Simulation summary

a bilayer of boron phosphide on MoSSe (Se-Mo-S from the bottom) sliding from AbA Ba to AbA Cb stacking, sites lettered from the bottom, anions in capitals, strained to a common lattice by r2SCAN+rVV10 (remark: not checked against measurements) -> lattice constant 3.216 Å, biaxial strain of the MoSSe (Se-Mo-S from the bottom) layer -0.62 %, magnitude of the electrostatic potential step across a lone MoSSe layer on this lattice 0.747 V, biaxial strain of the boron phosphide layer 0.53 %, change in the electrostatic potential step (vacuum above minus below) 141.7 mV, switchable 2D polarization (half the magnitude of the change in the vertical dipole per area) 0.627 pC/m